Computed values

gaseous Hf(SiH3)(OMe)3⁻, doublet, anion of: trimethoxo(silyl)hafnium / ωB97X-D3(BJ) (remark: the ion is at best metastable) / d(Hf–Si) 2.788 Å / distance from the hafnium centre to a ligand oxygen atom 1.986 Å / smallest O–Hf–O valence angle 104 deg / largest oxygen–hafnium–oxygen bond angle 129 deg / smallest ∠(O–Hf–Si) 88 deg / maximum O-Hf-Si angle 150 deg
amorphous Si3N4 with F and NH surface densities of 4.3 and 4.3 nm⁻², respectively, reaction aniline → NHPh* + H* (by N-H scission, opening one of the surface's Si-N bonds), cell footprint 1.16 nm², gas pressure set to 10 Pa / transition-state theory on optB88-vdW//r²SCAN+rVV10 (remark: r2SCAN+rVV10 missed its lab check on sticking probabilities; its edge-sharing tetrahedra may be unusually reactive; one patch of a glass that a learned potential made; the slab has a lower form) / Ea(from adsorbed state, 250 °C) in the Arrhenius rate law 1.10 eV / decadic logarithm of the rate coefficient in s⁻¹ for reaction out of the adsorbed state at 250 °C 2.3 / lg(k_rev/s⁻¹), T = 250 °C -1.1 / log10 of the forward rate per site in s⁻¹ at 250 °C, ignoring the reverse reaction -3.5
*CH2NH → *CH2 + *NH on the Al-terminated (110) facet of Al3Ti / rev-vdW-DF2 (remark: not checked against measurements) / surface reaction energy ΔE, each adsorbate in its own cell -1.08 eV
a-HfO2 with a surface OH coverage of 6.7 per nm², reaction O-H* + Hf(NMe2)4 → O-Hf(NMe2)3* + HNMe2 (Hf(NMe2)4 = tetrakis(dimethylamido)hafnium) at a full inhibitor layer of hexanethiol (bound by HexSH + OH* → C6H13S* + H2O; 4.2 per nm²), supercell area of 1.19 nm² / optB88-vdW//r²SCAN+rVV10 (remark: not checked against measurements; one patch of a glass that a learned potential made) / reaction energy to the adsorbed products, relative to the separated reactants 1.78 eV / overall energy change of reaction from isolated reactants to isolated products 0.20 eV
amorphous In-Ga oxide (In:Ga = 1:1), O atom (bonded to 2 In and 1 Ga; 3.11 Å from the defect) at interstitial H (charge -1; as a hydroxyl; nearest metals Ga at 2.5 Å, In at 2.7 Å, Ga at 2.8 Å, In at 3.1 Å and Ga at 3.3 Å) / DFT-r2SCAN (remark: not checked against measurements; a learned potential made the glass; it may ionize in a larger cell; metals trap two of the electrons, and in HSE06 such forms are almost never as stable as charge +1; includes a lasting rearrangement of the glass; without the cell's charged background, about 0.2 eV higher per unit of positive charge; with the core hole its sign may differ) / initial-state contribution to the O 1s binding energy shift from the average over O atoms in the defect-free film -0.49 eV / initial-state O 1s core-level shift (CLS) from the same atom's binding energy in the pristine structure 0.13 eV
ZrSi2 (Cmcm), off-center P on Zr's site / DFT-r2SCAN (remark: not checked against measurements) / formation energy above that of the most favorable P site, at the Zr-rich extreme where the formation energy of a native defect falls to zero 4.72 eV / formation energy above that of the most favorable P site, at the Si-rich extreme where the formation energy of a native defect falls to zero 0.03 eV / defect formation energy relative to the lowest-energy P site, with chemical potentials halfway between their extremes 2.38 eV
MgO (Fm-3m), Hg on Mg's site, in its lowest form at each charge / DFT-HSE06 (remark: the supercell may bias an open shell's anisotropy; not checked against measurements) / lowest (most negative or least positive) strain derivative of the formation energy among defect orientations, (001) biaxial tension, charge state +1, Fermi level at the valence band maximum -189 meV/% / maximum dE_f/dε over defect orientations for biaxial tensile strain in the (001) plane, q = +1, EF at the VBM -79 meV/% / rate of change of the formation energy with uniaxial-stress tensile strain along [110], q = +1, Fermi energy at the valence band edge, lowest value over orientations -90 meV/% / max ∂E_form/∂ε for [110] uniaxial stress, tension positive, maximum taken over orientations, charge state q = +1, εF = VBM -38 meV/%
bilayer of α-In2Se3-type In2S3 (fourfold side down) on α-In2Se3-type In2S3 (fourfold side up) midway between AcBbA BaAcB and AcBbA CbBaC stacking, stacking sequence read from the bottom up, capital letters denote anions / rev-vdW-DF2 (remark: not checked against measurements; a layer's own planes slip at some shifts, so it may keep its form only by symmetry; sensitive to the choice of valence shells) / energy relative to AcBbA BaAcB stacking 18.44 meV per unit cell / interlayer spacing d (between the facing atomic planes) 3.121 Å
low-density amorphous structure of InGaZnO4 at 5.24 grams per cubic centimetre, In atom (bonded to 5 O; 3.74 Å from the defect) at an O vacancy (charge +2; the missing O was bonded to 2 Ga and 1 Zn; nearest metals Zn at 2.8 Å, Ga at 3.0 Å, Ga at 3.1 Å, Ga at 3.1 Å and Zn at 3.1 Å) / HSE06 on r²SCAN geometries (remark: such values missed their lab check, which had only other elements; a learned potential made the glass; includes a lasting rearrangement of the glass) / nuclear quadrupole interaction constant C_Q(¹¹⁵In) -355 MHz
third transition state for Si–N bond cleavage by aqueous HF in the silicon nitride cluster model Si(NH2)2F-NHSiH3, 6 further explicit waters, etchant at 1 mol/L, associative path; at this point: H transfer / B3LYP-D4/C-PCM / Si–N(leaving group) distance 1.782 Å / absolute value of the imaginary frequency 690 cm^-1
vapor-phase Hf(NH2) splitting into one hafnium atom and NH2 / r²SCAN-D4//ωB97X-D3(BJ) (remark: not checked against measurements; an atom's spin-orbit lowering may be too small) / BDE at 0 K 4.35 eV
titanium nitride TiN (Fm-3m, No. 225), (111)-oriented surface, N atom 2.30 Å below the topmost atom on the N-terminated side of a relaxed 17.1 Å thick (1×1) slab, other side Ti-terminated, cleaved between planes 1.22 Å apart / DFT-r2SCAN (remark: r2SCAN probably overstates the clean faces' magnetism) / outward displacement from the ideal bulk position -0.08 Å / lateral atomic relaxation from the bulk-truncated position 0.00 Å / Bader charge -1.70 e / d_min(N-Ti) 2.062 Å / site-resolved magnetic moment 0.00 Bohr magnetons
α-Al2O3, C–C defect pair (CO–CO), charge -2, atom: C with 4 Al at 1.86 to 2.20 Å and 1 C at 1.90 Å, part of the defect / r²SCAN ΔSCF (remark: such values missed their lab check) / initial-state term of ΔEB(C 1s) (reference: C on the Al site, defect charge +1) -11.38 eV
Mo(110) (clean surface), Mo(CO)6 adsorbed on a full inhibitor layer of butanoic acid (bound by nPrCOOH → C4H7O* + O* + ½ H2; 3.9 per nm²), supercell area of 1.54 nm² / rev-vdW-DF2//r²SCAN+rVV10 (remark: not checked against measurements) / molecular adsorption energy (negative if bound) -0.38 eV
the gas-phase dissociative electron attachment e⁻ + Rh(iPr-amd)(CO) → Rh(CO) + iPr-amd⁻, iPr-amd: N,N'-diisopropylacetamidinato / B2GP-PLYP-D3(BJ)//ωB97X-D3(BJ) (remark: not checked against measurements) / thermodynamic threshold energy at 0 K 1.53 eV
a-InGaZnO (In:Ga:Zn = 10:1:1), O atom (bonded to 4 In; 2.66 Å from the defect) (the lower in shift of 2 such) at an O vacancy holding one H (charge -1; as H on metal; the missing O was bonded to 4 In; nearest metals In at 1.7 Å, In at 1.9 Å, In at 2.2 Å, In at 3.1 Å and In at 3.7 Å) / DFT-r2SCAN (remark: not checked against measurements; a learned potential made the glass; it may ionize in a larger cell; metals trap two of the electrons, and in HSE06 such forms are almost never as stable as charge +1; without the cell's charged background, about 0.2 eV higher per unit of positive charge; with the core hole its sign may differ) / initial-state contribution to the O 1s binding energy shift from the average over O atoms in the defect-free film 0.26 eV / initial-state O 1s core-level shift (CLS) from the same atom's binding energy in the pristine structure -0.03 eV